Simulation summary

crystal & symmetry & case & functional & remark & result \\
\hline
4H-SiC & P63mc & As on Si's site next to O on C's site, in its lowest form at each charge & HSE06 & not checked against measurements & formation energy relative to the unstrained crystal at -1.5% hydrostatic volume strain, charge +2, Fermi energy at the valence band edge 71 meV; formation energy relative to the unstrained crystal at +1.5% hydrostatic volume strain, charge +2, Fermi energy at the valence band edge -69 meV; ΔE$_{form}$ (-2% biaxial strain, (001) plane, q = +2, E$_{F}$ at VBM) 413 meV; ΔE$_{form}$ (+2% biaxial strain, (001) plane, q = +2, E$_{F}$ at VBM) -104 meV; strain-induced shift in formation energy for the lowest-energy defect orientation, uniaxial stress along [100], -1% strain, q = +2, E$_{F}$ = E$_{VBM}$ 110 meV; strain-induced shift in formation energy for the lowest-energy defect orientation, uniaxial stress along [100], +1% strain, q = +2, E$_{F}$ = E$_{VBM}$ -24 meV \\
CH$_{3}$C(CH)(CH$_{3}$)NH$_{2}$(ads) → CH$_{3}$C(C)(CH$_{3}$)NH$_{2}$(ads) + H(ads) on the Ru(0001) surface & - & - & rev-vdW-DF2 & not checked against measurements & surface reaction energy ΔE, each adsorbate in its own cell -0.56 eV \\
zinc-blende Si$_{0.5}$Ge$_{0.5}$ & - & platinum-for-silicon substitution, ordered phase of the alloy, minimum-energy defect configuration at each q & DD-r2SCAN & the same atoms are lower as another defect; the spin is unsure; not checked against measurements & relaxation volume ΔV$_{rel}$ of the 0 charge state 0.9 Å³; minimum dE_f/dε over defect orientations for biaxial tensile strain in the (001) plane, charge state 0 -81 meV/%; largest (most positive or least negative) strain derivative of the formation energy among defect orientations, (001) biaxial tension, q = 0 144 meV/%; dE_f/dε for uniaxial stress ∥ [110] (ε > 0 in tension, q = 0, min. over orientations) -39 meV/%; strain derivative of the defect formation energy for uniaxial stress along [110] (tensile strain positive), charge state 0, maximum over defect orientations 69 meV/% \\
neutral Ge–Si bond hydrolysis in GeH(OH)$_{2}$–SiH$_{3}$ (SiGe cluster model) in water & - & pure water, 3 explicit water molecules added, direct reaction, no adduct formed & ωB97M-V/C-PCM//B3LYP-D4 & this method missed its lab check; the change with temperature is unreliable; ωB97M-V's barriers for Ge and SiGe are far above those from measured etch rates & per-bond log10 TST rate (rate in s⁻¹) in water alone at T = 80 °C -14.1; per-bond log10 TST rate (rate in s⁻¹) in water alone at T = 160 °C -10.7 \\
Mo(110) with one threefold-site O atom per two top-layer Mo atoms (2×1 periodicity) & - & C atom (bonded to 3 H and C; C-C 1.53 Å) of intact adsorbed GaEt3, areal coverage of 0.89 per square nanometer & PBEsol ΔSCF on r2SCAN+rVV10 geometries & not checked against measurements; at best metastable, as a reacted form is lower & C 1s core-electron binding energy shift (ΔCEBE) from C bonded to 3 H and C in an isolated GaEt3 molecule, with the adsorbate-free slab's work function added -1.24 eV \\
a-InGaZnO$_{4}$ (cooling rate 3 K/ps) & - & Zn atom (bonded to 5 O at 1.91 to 2.27 Å), sample 8, generated by quenching, no defect introduced & HSE06 on r2SCAN geometries & such values missed their lab check; a learned potential made the glass & ⁶⁷Zn quadrupolar coupling constant C_Q 17.3 MHz \\
gas-phase oxidative addition MoHCp(CO)2 + NH3 → MoH2(NH2)Cp(CO)2 & - & - & ωB97X-D3(BJ) & a species has a lower, rearranged form & N–H distance in the product (broken bond) 2.39 Å; MBO(N···H) for the cleaved bond in the product 0.02; length of the newly formed Mo–N bond in the product 2.10 Å; Mayer bond order (MBO) of the newly formed Mo–N bond in the product 0.99; length of the newly formed Mo–H bond in the product 1.68 Å; Mayer bond order (MBO) of the newly formed Mo–H bond in the product 0.85 \\
vacant O site with H and F introduced, near the interface of amorphous Al$_{2}$O$_{3}$ on amorphous InGaZnO$_{4}$ & - & a-InGaZnO$_{4}$ side of interface 1, d = 0.2 Å & r²SCAN & one site in one model; this method missed its lab check & length of the O-H bond, charge +2 0.968 Å; harmonic O-H stretch wavenumber, charge state +2 3674 cm-1; anharmonic O–H stretching frequency, charge state +2 3464 cm-1; harmonic ν̃(O–D) for defect charge +2 2675 cm-1; anharmonic ν(O-D), q = +2 2563 cm-1 \\